optB88-vdW//rev-vdW-DF2 predicts that RuO(cymene) adsorbed on Ru(10-15) (cymene: p-cymene) (remark: the same calculation in rev-vdW-DF2 missed its lab check; a bond is so stretched that an adsorbate may be little more than its pieces) has a formation energy (against Ru(s), CH4(g), H2O(g) and H2(g)) of 5.79 eV.

r²SCAN+rVV10//rev-vdW-DF2 gives Ti(cyclo[CCHCHCHCHCH]) adsorbed on N/Ti-terminated TiN(100) (remark: the same calculation in rev-vdW-DF2 missed its lab check) a formation energy (against Ti(s), CH4(g) and H2(g)) of 7.73 eV.